Calculated properties

W₂RuB₂ (Cmmm); r²SCAN; bulk modulus: 337 GPa
ScNi₂B₂ (Cmmm); r²SCAN; bulk modulus: 172 GPa
Th (Fm3̄m); r²SCAN; bulk modulus: 56 GPa [observed: bulk modulus 54.2 GPa]
Re₃OsN (P3̄m1); r²SCAN; bulk modulus: 416 GPa
LaZrSe₂ (R3̄m); r²SCAN; bulk modulus: 92 GPa
EuNiGe (P21/c); r²SCAN; bulk modulus: 62 GPa
RbInMo₂O₈ (P3̄); r²SCAN; bulk modulus: 12 GPa
OsO₂ (P4₂/mnm); r²SCAN; bulk modulus: 311 GPa
Tl₃TaS₄ (I4̄3m); r²SCAN+rVV10; bulk modulus: 28 GPa
Cs₂MnPdF₆ (Fm3̄m); r²SCAN; bulk modulus: 72 GPa
B2 RuAl (Pm-3m); r²SCAN; bulk modulus: 223 GPa [observed: bulk modulus 208 GPa]
K3Zn2GaSb3 (P31m); r²SCAN+rVV10; bulk modulus: 28 GPa
KLaSiS₄ (P2₁); r²SCAN; bulk modulus: 22 GPa
CuMn₂O₅(OH) (Pmn2₁); r²SCAN+rVV10; bulk modulus: 206 GPa
NbV₂ (Fd3̄m); r²SCAN; bulk modulus: 194 GPa
Ti₉Mo₃Si₄B₂ (P6̄2m); r²SCAN; bulk modulus: 178 GPa
BaRuSn₄ (I4/mcm); r²SCAN; bulk modulus: 51 GPa
Rb₂PaTaO₆ (Fm3̄m); r²SCAN+U; bulk modulus: 170 GPa
Cu₂InGaTe₄ (I4̄); r²SCAN; bulk modulus: 52 GPa
Na₂Al₃F₁₁ (Cmcm); r²SCAN+rVV10; bulk modulus: 68 GPa
ZnAlSbTe (R3m); r²SCAN+rVV10; bulk modulus: 54 GPa
Cs₂ZnRu(CN)₆ (Fm3̄m); r²SCAN+rVV10; bulk modulus: 65 GPa
NdOs₂B₂ (Fddd); GGA-PBE; bulk modulus: 195 GPa
TlCuTe2 (I-42d); r²SCAN+rVV10; bulk modulus: 47 GPa
Y₂Co₂ZnSi₃ (Amm2); r²SCAN; bulk modulus: 128 GPa
FeGa₂Se₄ (P4̄2c); r²SCAN+rVV10; bulk modulus: 44 GPa
ZrCoP (Pnma); r²SCAN; bulk modulus: 206 GPa
TlY₂CoO₅ (Immm); r²SCAN; bulk modulus: 153 GPa
SrAuF (P4/nmm); r²SCAN; bulk modulus: 56 GPa
ScNiB2 (Pnma); GGA-PBE; bulk modulus: 173 GPa
LaRu₂Al₂B (P4/mmm); r²SCAN; bulk modulus: 139 GPa
Mg₂AlB₂ (R3̄m); r²SCAN; bulk modulus: 95 GPa